First-principles data

BaCd<sub>2</sub>Ti<sub>2</sub>O<sub>7</sub> (Imm2, no. 44) by r2SCAN -> mean electron effective mass 0.77 m_e
Cu<sub>2</sub>ZrTeS<sub>2</sub> (C2/m, no. 12) by r2SCAN -> mean electron effective mass 0.69 m_e
Tm<sub>2</sub>V<sub>2</sub>O<sub>7</sub> (Fd-3m, no. 227) by r2SCAN+U -> mean electron effective mass 0.60 m_e
BaEuInNbO<sub>6</sub> (F-43m, no. 216) by r2SCAN -> mean electron effective mass 2.90 m_e